| Crystal | Symmetry | Case | Functional | Remark | Result |
|---|---|---|---|---|---|
| CdHg2ZnTe4 | P-4m2 | +1% biaxial strain in the (110) plane | PBEsol+D3 | - | strain energy E$_s$ 0.800 meV per atom; mean in-plane stress σ$_∥$ (positive = tensile) 0.415 GPa |
| zirconium(IV) oxide | P4$_2$/nmc | sheared by +4.5% between the [100] and [001] axes | DFT (PBEsol) | - | strain energy E$_s$ 2.328 meV per atom; tangential stress 1.436 GPa |
| zinc-blende boron nitride | - | +3.6% uniaxial strain parallel to [001] | TM | - | strain energy E$_s$ 16.70 meV per atom; uniaxial stress (+ tensile, − compressive) 26.01 GPa |
| ordered Si$_{0.5}$Ge$_{0.25}$Sn$_{0.25}$ | P3m1 | -1% equibiaxial strain in (10$\bar{1}$0) | GFN1-xTB (tight binding) | - | strain energy E$_s$ 2.098 meV per atom; mean in-plane stress σ$_∥$ (positive = tensile) -1.358 GPa |
| Cu3Sn | P63/mmc | -1.5% biaxial strain in the (11-20) plane | DFT (PBEsol) | doubtful | strain energy E$_s$ 2.929 meV per atom |
| BaIrO$_6$Si | P312 | +1% uniaxial strain parallel to [11$\bar{2}$0] | SevenNet-l3i5 (machine-learned potential) | - | strain energy E$_s$ 0.555 meV per atom; uniaxial stress (+ tensile, − compressive) 1.267 GPa |
| ScInAl2N4 | R-3m | -2.4% biaxial strain in the (0001) plane | DFT (PBEsol) | - | strain energy E$_s$ 21.04 meV per atom; mean in-plane stress σ$_∥$ (positive = tensile) -14.24 GPa |
| Al$_3$P$_2$Sb | I$\bar{4}$m2 | +1% equibiaxial strain in (001) | PET-OMat-S (machine-learned potential) | - | strain energy E$_s$ 1.451 meV per atom; mean in-plane stress σ$_∥$ (positive = tensile) 0.946 GPa |
| half-Heusler TiCoSb | F-43m | -1% uniaxial strain along [110] | r2SCAN-L | - | strain energy E$_s$ 1.212 meV per atom; uniaxial stress (+ tensile, − compressive) -1.961 GPa |
| Al$_3$Bi$_2$GaP$_2$ | R3m | -1.5% equibiaxial strain in (0001) | r2SCAN+SOC | - | strain energy E$_s$ 4.832 meV per atom; mean in-plane stress σ$_∥$ (positive = tensile) -2.042 GPa |
| Sr2AsI | R-3m | +3% uniaxial strain along [1-100], other dimensions held | DFT (PBEsol) | - | strain energy E$_s$ 5.503 meV per atom; uniaxial stress (+ tensile, − compressive) 1.660 GPa |
| calcium indium oxide | Fd$\bar{3}$m | -2.4% equibiaxial strain in (001) | SevenNet-0 (machine-learned potential) | - | strain energy E$_s$ 5.988 meV per atom; mean in-plane stress σ$_∥$ (positive = tensile) -2.757 GPa |
| CdHgS$_3$SeZn$_2$ | Pm | +1.2% equibiaxial strain in (001) | Stillinger-Weber (force field) | - | strain energy E$_s$ 2.529 meV per atom; mean in-plane stress σ$_∥$ (positive = tensile) 1.443 GPa |
| chalcopyrite magnesium silicon diphosphide | - | -2% uniaxial strain parallel to [110] | DFT (PBEsol) | - | strain energy E$_s$ 1.898 meV per atom; uniaxial stress (+ tensile, − compressive) -1.481 GPa |
| C$_3$HfNbTa | P3m1 | (11$\bar{2}$0)-plane biaxial strain: +2.4%, cell clamped out of plane | DFT (PBEsol) | doubtful: two programs disagree under PBEsol | strain energy E$_s$ 28.36 meV per atom |
| Pt$_5$Ta | C2/m | +1.5% equibiaxial strain in (001) | EAM (force field) | - | strain energy E$_s$ 2.594 meV per atom; mean in-plane stress σ$_∥$ (positive = tensile) 1.616 GPa |
| MgHgS2 | P-4m2 | -3% uniaxial strain along [100], other dimensions held | WC | - | strain energy E$_s$ 6.452 meV per atom; uniaxial stress (+ tensile, − compressive) -2.713 GPa |
| caesium peroxide | Cmce | +2.25% uniaxial strain parallel to [010] | DFT-LDA | - | strain energy E$_s$ 1.165 meV per atom; uniaxial stress (+ tensile, − compressive) 0.771 GPa |
| indium monoantimonide-I | - | +2.4% uniaxial strain parallel to [110] | SCAN | - | strain energy E$_s$ 3.377 meV per atom; uniaxial stress (+ tensile, − compressive) 1.418 GPa |
| NaCl-type barium monotelluride | - | +1.5% equibiaxial strain in (001) | r2SCAN meta-GGA | - | strain energy E$_s$ 4.328 meV per atom; mean in-plane stress σ$_∥$ (positive = tensile) 1.086 GPa |
| BrCl$_3$Cs$_2$I$_2$Sn | Fmm2 | (100)-plane biaxial strain: +3%, cell clamped out of plane | r2SCAN meta-GGA | - | strain energy E$_s$ 4.855 meV per atom; mean in-plane stress σ$_∥$ (positive = tensile) 0.626 GPa |
| trisilver arsenate | P$\bar{4}$3n | +1% equibiaxial strain in (001) | r2SCAN meta-GGA | - | strain energy E$_s$ 0.793 meV per atom; mean in-plane stress σ$_∥$ (positive = tensile) 0.866 GPa |
| AgHg2GaS4 | I-42m | +2% biaxial strain in the (001) plane, other dimensions held | r2SCAN meta-GGA | - | strain energy E$_s$ 7.563 meV per atom; mean in-plane stress σ$_∥$ (positive = tensile) 2.438 GPa |
| Cd$_2$S$_4$Si | I$\bar{4}$2m | +3% uniaxial strain parallel to [100] | r2SCAN meta-GGA | - | strain energy E$_s$ 2.103 meV per atom; uniaxial stress (+ tensile, − compressive) 0.939 GPa |